[r²SCAN+U] MnRhIr2O5F3 (No. 31): modulus of rigidity = 68 GPa, elastic modulus (E) = 180 GPa
[r2SCAN] CsLuCdS3 (No. 160): total magnetic moment per atom = 0.00 μB/atom